DFT results

We ran LAK on r2SCAN geometries on an O atom (bonded to 1 In, 2 Ga and 1 Zn; 2.64 Å from the defect) at an O vacancy holding two H (charge 0; as two H on metals; the missing O was bonded to 2 Ga and 1 Zn; nearest metals Ga at 1.7 Å, Ga at 1.9 Å, Zn at 2.0 Å, Zn at 3.8 Å and In at 3.9 Å) in amorphous InGaZnO4 (remark: such values missed their lab check; a learned potential made the glass) and found that its ¹⁷O NMR quadrupolar coupling parameter C_Q is 3.03 MHz.